{"formula": "α-Ga₂O₃:W (R-3c) with 1.56% of Ga replaced by W (6.5 × 10^20 cm^-3)", "case": "periodic array of neutral dopants, at the undoped r2SCAN lattice, no spin-orbit coupling", "xc": "TASK on r2SCAN geometries", "remark": "not checked against measurements", "share of the conduction band edge on W [%]": 0.3, "spin splitting of the conduction band edge (minority minus majority) [eV]": 0.027}